Computed values

1. Pb3Sn3Se4Te2 (C2/m, monoclinic), +2.25% shear, axes [010] and [001]: DFT-r2SCAN average nearest-neighbor distance ⟨d_NN⟩ 3.070 Å, shortest Pb–neighbor distance in the first coordination shell 3.019 Å, maximum first-shell Pb–neighbour separation r_max 3.177 Å
2. AuCuBi2O2S2 (P-4m2): rev-vdW-DF2 median optical excitation energy 3.655 eV
3. CaNbVO6 (Cm, monoclinic), +4.5% shear, axes [010] and [100]: DFT-PBEsol (remark: doubtful) hole effective mass m_h* harmonically averaged over directions 3.301 m0
4. Mo2FeB2 (P4/mbm, tetragonal), ε_biax = +1.6% in the (110) plane: DFT-r2SCAN R(589 nm) 56.25 %, optical constant n at 589 nm 3.332, k (589 nm) 3.420, optical constant n at 193 nm 1.904, k (193 nm) 2.592